| Crystal | System | Theory | Remark | Result |
|---|---|---|---|---|
| hydroxylated (101) face of α-cristobalite SiO2 with 4.9 OH nm⁻² present as single silanols | band of the O-H stretch of OH bonded to Si (4 modes per cell), 1.6 nm² cell | rev-vdW-DF2 | not checked against measurements | I_IR per cell (E ⊥ surface) 10 km/mol |
| Ge(100)-(2×1) with 0.5 ML OH and 0.5 ML H (one of each on every dimer, OH all on one side of the row) | band of the Ge-O stretch of OH bonded to Ge and Hf (one mode per cell) at the reacting site after the step O-H* + HfCl4 → O-HfCl3* + HCl, 1.3 nm² cell | rev-vdW-DF2 | not checked against measurements; the product may have lower forms | I_IR per cell (E ⊥ surface) 14 km/mol |
| otherwise H-covered Si(001)-2×1 | band of the twist of SiH2 bonded to two Si (one mode per cell) at the reacting site before the step Cl* + H* → HCl(g) (with both atoms from the first of two neighbouring top atoms that aren't dimerised (SiH-Cl and SiH-H); each site atom also has an outer H), 2.4 nm² cell | PBEsol | not checked against measurements; rough, from few k-points | IR intensity per cell summed over both in-plane directions 5.7 km/mol |
| bare AlN(10-10) | band of the rock of CH3 bonded to Si (the highest in wavenumber of 3 such; one mode per cell) at the reacting site after the step SiMe3(NMe2) → SiMe3* + NMe2*, 0.9 nm² cell | PBEsol | not checked against measurements; the product may have lower forms; rough, from few k-points | IR intensity per cell summed over both in-plane directions 26 km/mol |
| hydroxylated (1-102) surface of α-Al2O3 at OH coverages of 4.1 nm⁻² (terminal) and 4.1 nm⁻² (bridging) | band of the O-H stretch of OH bonded to Al (5 modes per cell), 1.2 nm² cell | PBEsol | not checked against measurements; rough, from few k-points | IR intensity per cell summed over both in-plane directions 34 km/mol |
| hydroxylated m-HfO2(-111) (2.3 terminal OH and 2.3 μ-OH per nm²) | band of the antisymmetric C-H stretch of CH3 bonded to N (the higher in wavenumber of 2 such; 2 modes per cell) at the reacting site after the step O-H* + SiMe2(NMe2)2 → O-SiMe2(NMe2)* + HNMe2, 1.3 nm² cell | r2SCAN+rVV10 | not checked against measurements; the product may have lower forms | I_IR per cell (E ⊥ surface) 0.4 km/mol |
| clean Si0.75Ge0.25(001)-2×1 | band of the Si-H stretch of SiH bonded to Ge and two Si (one mode per cell) at the reacting site after the step SiH4(g) → SiH3* + H* (at the two atoms of one dimer (bare Si and bare Si)), 2.4 nm² cell | rev-vdW-DF2 | not checked against measurements; the product may have lower forms | I_IR per cell (E ⊥ surface) 11 km/mol |
| β-Si3N4(0001) with 6.0 NH2 and 6.0 NH per nm² | band of the N-H stretch of weakly hydrogen-bonded NH bonded to two Si (9 modes per cell), 1.5 nm² cell | PBEsol | not checked against measurements | I_IR per cell (E ⊥ surface) 170 km/mol |
| H-covered 4H-SiC(000-1) with bilayer steps | band of the umbrella of SiH3 bonded to Si (one mode per cell) at the reacting site after the step SiH2(g) + H* → SiH3* (at a surface Si atom at a step's edge; with very narrow terraces), 2.6 nm² cell | rev-vdW-DF2 | not checked against measurements; the product may have lower forms | I_IR per cell (E ⊥ surface) 47 km/mol |
| hydroxylated monoclinic ZrO2(-111) slab carrying 2.3 terminal OH groups, 2.3 bridging OH groups and 2.3 H2O molecules per square nanometer | band of the O-H stretch of hydrogen-bonded OH bonded to two Zr (3 modes per cell), 1.3 nm² cell | PBEsol | not checked against measurements | I_IR per cell (E ⊥ surface) 50 km/mol |
| H:Si0.5Ge0.5(100)-2×1 with both atoms of every dimer singly H-terminated | band of the Hf-Si stretch of Si bonded to three Ge and Hf (mixed with the motion of the slab's own bonds; Hf-Cl stretch of Cl bonded to Hf; one mode per cell) at the reacting site after the step Si-H* + HfCl4 → Si-HfCl3* + HCl, 1.2 nm² cell | rev-vdW-DF2 | not checked against measurements; one random arrangement of the alloy; the product may have lower forms; less sure, as it couples to atoms that were held | I_IR per cell (E ⊥ surface) 5.4 km/mol |
| clean Si0.25Ge0.75(001)-2×1 | band of the symmetric Si-Cl stretch of Cl bonded to Si (mixed with the Si-Si stretch of SiH bonded to two Cl and Si; one mode per cell) at the reacting site after the step SiH2Cl2(g) → SiHCl2* + H* (at the two atoms of one dimer (bare Si and bare Si)), 2.5 nm² cell | r2SCAN+rVV10 | not checked against measurements; this method's intensities are noisy on Si and Ge, and weak ones by twofold or more; the product may have lower forms | I_IR per cell (E ⊥ surface) 23 km/mol |